According to HISS, V_As defect in the interface region of HfO2 on GaAs(110) (5.0 Å into the GaAs from interface 1, the upper (110) face of GaAs against HfO2, at a site bonded to 4 Ga, Fermi level at the VBM of GaAs, against grey As) (remark: one site in one model; not checked against measurements) has a formation energy (charge +3) of 2.80 eV, a formation energy (charge +2) of 3.08 eV, a formation energy (charge +1) of 3.07 eV, a formation energy (charge 0) of 4.11 eV and a formation energy (charge -1) of 5.17 eV. According to r2SCAN with half a core hole, an O atom (neighbours Ga at 1.85 Å (which has 5 O), Ga at 1.89 Å (4 O), Ga at 1.90 Å (5 O); 2.39 Å from the defect) at an O vacancy (charge +2; the missing O was bonded to 4 Ga; nearest metals Ga at 2.0 Å, Ga at 2.1 Å, Ga at 2.5 Å, Ga at 2.7 Å and Ga at 3.1 Å) in amorphous Ga2O3 (1 eV broadening, energy scale calibrated to ZnO's measured peak) (remark: not checked against measurements; a learned potential made the glass) has a peak cross-section of the O K-edge absorption (1st of 3 peaks) of 1.20 Mb, a peak cross-section of the O K-edge absorption (2nd of 3 peaks) of 1.35 Mb and a peak cross-section of the O K-edge absorption (3rd of 3 peaks) of 0.55 Mb. At the r2SCAN on HSE06 geometries level, a defect pair of a H interstitial defect and F on the O site in zircon (ZrSiO4) (charge +1, spin 1/2, about C1 symmetry, nucleus: O with 1 Si at 1.62 Å and 2 Zr at 2.13 to 2.27 Å, 2.27 Å from the atom with the most spin) (remark: this charge is never the stable one) shows a quadrupole coupling eQVzz/h of ¹⁷O of -2.70 MHz and a net spin on the atom (in its Voronoi cell) of 0.014 electrons. At the HISS level, a N interstitial defect in ordered Hf0.5Zr0.5O2 (#7) (net spin 1 μB at charge +4 and 0 μB at charge +3, in a metastable form at charge +4) (remark: one charge is never the lowest (negative U); the host also self-traps holes; such values missed their lab check) shows a vertical photoionization energy (hole release from charge +4) of 2.11 eV. According to r2SCAN+rVV10, Ge(100)-(2×1), with one H on each dimer atom, after adsorbing 1.6 HCl per nm² (1.28 nm² cell) (remark: a rebuilt layer, which a real surface needn't reach; this method missed its lab check on level shifts) has a shift of the vacuum level from the unmodified surface (against the potential deep in the slab) of 0.57 eV. According to rev-vdW-DF2, C2H5 adsorbed on Al-terminated NiAl(100) has a net Bader charge on the adsorbate of -0.76 e, a work function change on adsorption (one adsorbate per 1.0 nm²) of -0.05 eV and a highest harmonic wavenumber of the adsorbate of 2966 cm-1. According to DFT-HSE06, a defect pair of a vacancy on the Si sublattice and S on the O site in alpha-quartz SiO2 (#154) (charge +1, spin 1/2, about C1 symmetry) (remark: this charge is never the stable one) has a net spin on all the O atoms of 0.45 electrons, a net spin on all the S atoms of 0.53 electrons and a net spin on all the Si atoms of 0.01 electrons. At the DFT-r2SCAN level, S substituting for Cu at the Σ5 (310)[001] symmetric tilt grain boundary in θ-CuAl2 (1.1 solute atoms per nm²) (remark: not checked against measurements; may include another fault beside the boundary) shows a segregation energy from the same sort of site in bulk CuAl2 (negative if bound) (most stable site) of -0.69 eV. At the DFT-r2SCAN level, vacancy-mediated Rh diffusion in hexagonal MoC (#187) (on C's site, paired with a vacancy of C) (remark: not checked against measurements; an upper bound; activation energies built on it missed their lab check) shows a migration barrier (within the (001) plane) of 2.96 eV, a upper bound on the migration barrier (in all three dimensions) of 4.51 eV and a top of the highest hop in which the guest moves (above the lowest guest-vacancy pair) of 1.21 eV. At the LAK on r2SCAN geometries level, an O atom (bonded to 2 In and 2 Zn; 3.18 Å from the defect) at an O vacancy holding two H (charge +2; as one H on metal and a hydroxyl; the missing O was bonded to 3 In and 1 Zn; nearest metals Zn at 1.8 Å, In at 2.2 Å, In at 2.3 Å, In at 2.8 Å and In at 3.0 Å) in amorphous In-Zn oxide (In:Zn = 1:1) (remark: such values missed their lab check; a learned potential made the glass) shows a quadrupole coupling C_Q of ¹⁷O of 4.30 MHz. At the optB86b-vdW level, a bilayer of boron phosphide on MoSSe (Se-Mo-S from the bottom) sliding from AbA Bc to AbA Ca stacking (sites lettered from the bottom, anions in capitals, strained to a common lattice) (remark: not checked against measurements; sensitive to the choice of valence shells) shows an interlayer binding energy (in AbA Bc stacking) of 25.22 meV/Å². According to DFT-PBEsol, a defect pair of a vacancy on the Ga sublattice and Y on the Ga site in cubic GaP (in the lowest form on its migration path) (remark: not checked against measurements) has a lowest principal value of the elastic dipole (positive if it expands the crystal) (charge -3, Fermi level at the valence band top) of -9.3 eV, a middle principal value of the elastic dipole (positive if it expands the crystal) (charge -3, Fermi level at the valence band top) of 0.7 eV and a highest principal value of the elastic dipole (positive if it expands the crystal) (charge -3, Fermi level at the valence band top) of 1.6 eV. According to HISS, C on O's site near the interface of amorphous HfO2 on amorphous In3GaZn2O8 (0.5 Å into the amorphous In3GaZn2O8 from interface 1) (remark: one site in one model; one charge is only metastable; the glass itself may hold the carrier; includes a wider rearrangement of the stack; the same calculation in HSE06 missed its lab check) has a transition level above valence band of amorphous In3GaZn2O8 (+2/+1) of 3.89 eV, a transition level above valence band of amorphous In3GaZn2O8 (+2/-2) of 3.52 eV, a transition level above valence band of amorphous In3GaZn2O8 (+1/0) of 3.34 eV and a transition level above valence band of amorphous In3GaZn2O8 (0/-1) of 3.32 eV. According to DFT-r2SCAN, an extra Rh atom in amorphous ZrSiO4 (charge -1, mean over cells' lowest sites) (remark: this method missed its lab check; a learned potential made the glass) has a distance from Rh to its nearest atom of 2.03 Å. At the r2SCAN+rVV10 level, a loss peak (mostly the C-H stretch of CH3 bonded to N; the 3rd highest in wavenumber of 3 such) in the infrared difference spectrum (after less before, reacting groups only, field normal to the surface, 20 cm-1 line width) of the step NMe2* → MeN=CH2* + H* (earlier: NMe2 is adsorbed alone) on bare Ru(0001) surface (1.0 nm² cell) (remark: such values missed their lab check in r2SCAN+rVV10; the product may have lower forms) shows a harmonic wavenumber of 2775 cm-1. At the HSE06 on r2SCAN geometries level, a hydroxyl's H at interstitial H (charge -1; with two electrons trapped on metals) in amorphous oxide of Ga and Zn in the atomic ratio 1:2 (remark: such values missed their lab check, which had only other elements; a learned potential made the glass; some sites may ionize in a larger cell; some sites aren't minima in HSE06; most sites include a lasting rearrangement of the glass; most sites are probably less stable than at charge +1) shows a size of the quadrupole coupling C_Q of ²H (mean over the 10 sites where its O is bonded to 1 Ga and 2 Zn) of 0.218 MHz, a size of the quadrupole coupling C_Q of ²H (mean over the 6 sites where its O is bonded to 2 Zn) of 0.274 MHz and a size of the quadrupole coupling C_Q of ²H (mean over the 8 sites where its O is bonded to 3 Zn) of 0.241 MHz. At the rev-vdW-DF2 level, the Langmuir–Hinshelwood step NH3* + F* → NH2* + HF* on the (211) surface of Ir precovered with 12.8 F per nm² (1.09 nm² cell) (remark: this method missed its lab check on clean surfaces' barriers; the layer rearranges into a higher form than its reference, and a lower one may exist) shows an activation barrier from the separately adsorbed reactants of 1.34 eV. According to RPBE//r2SCAN+rVV10, the removal of one surface atom as WO2Cl2(g) on W(110), with half a layer of O in threefold hollows (2×1), after adsorbing 14.2 Cl per nm² (1.13 nm² cell) (remark: not checked against measurements; a rebuilt layer, which a real surface needn't reach; an upper bound) has a removal energy (at the easiest site found, with any ligands taken from the surface) of -0.70 eV. According to r2SCAN+rVV10//rev-vdW-DF2, the reaction CoO(tmeda)* → CoO* + tmeda* on Co(0001) (tmeda: tetramethylethylenediamine) (remark: this method puts whole depositions too far uphill) has a reaction energy (each species adsorbed separately) of 1.09 eV. At the r2SCAN+rVV10 level, a bilayer of GaSe-type Ga2SSe (Se-Ga-Ga-S from the bottom) on SnS2 sliding from AbC AbbA to AbC BccB stacking (sites lettered from the bottom, anions in capitals, strained to a common lattice) (remark: not checked against measurements) shows a lattice constant of 3.660 Å, a biaxial strain of the SnS2 layer of 0.13 %, a biaxial strain of the GaSe-type Ga2SSe (Se-Ga-Ga-S from the bottom) layer of -0.12 %, a magnitude of the electrostatic potential step across a lone GaSe-type Ga2SSe layer on this lattice of 0.216 V, a change in the electrostatic potential step (vacuum above minus below) of 12.4 mV and a switchable 2D polarization (half the magnitude of the change in the vertical dipole per area) of 0.055 pC/m. At the DD-r2SCAN level, a defect pair of substitutional Mg and substitutional Mg in diamond (C) (in its lowest form at each charge) shows a relaxation volume (charge -2, Fermi level at the valence band top) of 17.8 Å³, a relaxation volume (charge -2, Fermi level at the conduction band bottom) of 16.0 Å³, a slope of the formation energy with tensile biaxial strain in the (001) plane (charge -2, Fermi level at the valence band top) of -929 meV/%, a slope of the formation energy with tensile strain under uniaxial stress along [110] (charge -2, Fermi level at the valence band top, minimum over orientations) of -605 meV/% and a slope of the formation energy with tensile strain under uniaxial stress along [110] (charge -2, Fermi level at the valence band top, maximum over orientations) of -315 meV/%. At the DFT-r2SCAN level, an In atom (bonded to 6 O; 3.67 Å from the defect) (the lower in coupling of 2 such) at an O vacancy with one H 2.7 Å away (charge -1; as H on metal; the missing O was bonded to 2 In and 1 Ga; the metals nearest to the vacant site are In at 1.5 Å, Ga at 1.7 Å, In at 2.9 Å, Zn at 3.2 Å and In at 3.3 Å) in amorphous In-Ga-Zn oxide (In:Ga:Zn = 3:1:1) (remark: such values missed their lab check, which had only other elements; a learned potential made the glass; metals trap two of the electrons, and in HSE06 such forms are almost never as stable as charge +1; includes a lasting rearrangement of the glass) shows a quadrupole coupling C_Q of ¹¹⁵In of 156 MHz and a field-gradient asymmetry η of 0.43. According to DFT-r2SCAN, cleavage fracture on a (100) plane decorated with B_N substitutional defects in cubic TiN (#225) (2.79 B per nm² or 1 per 4 primitive cells of the plane, neutral cell, cut between atomic planes 2.12 Å apart, with Ti and N outermost on both sides) has a traction (at a rigid opening of 2.2 Å) of 2.81 GPa. At the DFT-HSE06 level, interstitial W in B-Nb2O5 (C2/c) (remark: the guest may have taken a host atom's site) shows a distance from the W atom to its nearest neighbour, O (charge +6) of 1.82 Å, a distance from the W atom to its nearest neighbour, O (charge +5) of 1.81 Å and a distance from the W atom to its nearest neighbour, O (charge +4) of 1.82 Å.